## BaAuGe$_{2}$ (Cmcm, no. 63)
r2SCAN results
λ$_{dip}$ (reflectance): 420 nm
dip reflectivity R$_{dip}$: 34 %

## Ho2CdS4 (Fd-3m)
r²SCAN+rVV10 results
modulus of rigidity: 23.9 GPa
Young modulus: 64.6 GPa
Poisson's ratio ν: 0.35
ρ$_{calc}$: 5.47 g/cc
bulk modulus B: 72.5 GPa
Ranganathan–Ostoja-Starzewski anisotropy index: 0.60
measured: density 5.35 g/cm³ (spinel, calculated from lattice parameter)

## Hf$_{2}$IrCu (P2$_{1}$/m, no. 11)
r2SCAN results
plasma energy: 3.05 eV
root-mean-square Fermi velocity: 3.66 ×10⁵ m/s
λ × ρ$_{0}$: 21.1 ×10⁻¹⁶ Ω m²
plasma frequency along the direction where it is lowest: 2.94 eV
highest plasma frequency ω$_{p}$ in any direction: 3.12 eV
product of resistivity and electron mean free path along the most favourable axis: 20.4 ×10⁻¹⁶ Ω m²

## SrCoO2Br (Cmcm)
r²SCAN+U shifted to the HSE06 gap results
static index of refraction (electronic only): 1.88
high-frequency dielectric constant: 3.55
n(589 nm): 1.94
long-wavelength Δn: 0.283
birefringence value (Δn) at λ = 589 nm: 0.328
Abbe number: 22

## Y$_{4}$Nb$_{2}$Al$_{3}$C$_{3}$ (C2/c, no. 15)
r2SCAN results
density of electronic states at ε$_{F}$: 0.36 per eV per atom

## SrNi$_{3}$As$_{2}$ (C2/m, no. 12)
r2SCAN results
principal component of the electric field gradient at the strontium site: -2.52 ×10²¹ V/m²
Sr-site field-gradient asymmetry parameter: 0.04
absolute value of eQV_zz/h at the strontium nucleus: 18.6 MHz
highest-frequency Sr NQR line: 3.10 MHz

## Sr$_{3}$Ag$_{2}$Au$_{9}$ (Immm, no. 71)
r2SCAN results
unscreened Drude plasma energy: 4.04 eV
minimum unscreened plasma energy over polarizations: 3.49 eV
localised surface plasmon Q factor (−ε$_{1}$/ε$_{2}$) for 633 nm light: 0.89
solar energy absorption of an opaque layer: 36 %
daylight transmission at 10 nm thickness: 41 %
width of the photon-energy range with hyperbolic dispersion: 0.00 eV

## HfZr5 (P-62m)
r2SCAN results
(ρλ)_max (worst transport axis): 18.7 ×10⁻¹⁶ Ω m²